Simulation summary

| Compound | Symmetry | Case | Theory | Remark | Theoretical band gap [eV] |
|---|---|---|---|---|---|
| SrIrCoO6 (11-20) surface | P312, trigonal | d_slab = 10.1 Å | HSE | doubtful: the run may have ended in a false, metastable or unconverged electronic or spin state | 0.54 |
| Sb4As2TeS3 | Cm, monoclinic | - | r2SCAN+D3(BJ) | - | 0.33 |
| Ag2AuSn | Cmcm, orthorhombic | - | r²SCAN | - | 0.00 |
| InGa3Te2Se2 | Cm | sheet, 1 layer | GW (G₀W₀@r2SCAN) | - | 2.28 |